The v_Al defect in Al4(P2S6)3 [C2] (site 2a at 0 0.35 0, in the growth that favours it most) was studied in r2SCAN+rVV10 with HSE06 band edges, where its formation energy with Fermi level in mid gap equals 0.63 eV.
A (001) slab of Ca-Zn-Ga compound Ca4ZnGa3 [Pmm2] (top layer Ca, then Ga, Ga, Ca, Ca and Ga) was studied in r²SCAN, where its work function equals 2.75 eV.